Computed values

Calculations on a (11-20) slab of ScZr2Rh4Zn in R-3m, rhombohedral (t_film = 4.5 Å) with r2SCAN yield a work function of 4.00 eV.

With EAM (force field), we obtain for Co4Pt3 in I4/mmm, tetragonal a shear modulus (Hill average) of 61.63 GPa, a Young's modulus (Hill average) of 168.2 GPa, an elastic constant C11 of 325.6 GPa, an elastic constant C12 of 163.7 GPa, an elastic constant C13 of 189.4 GPa and an elastic constant C33 of 202.1 GPa.

With r2SCAN, we obtain for a V_At× center in Tl3OAt in P63/mmc, hexagonal (supercell of 30 atoms) (remark: doubtful) a net spin moment of the cell of 0.401 μB and a largest spin moment on one atom of 0.007 μB.

With PBEsol, we obtain for Zn4SeTeS2 in Cm, monoclinic a volume of 22.1 Å³/atom.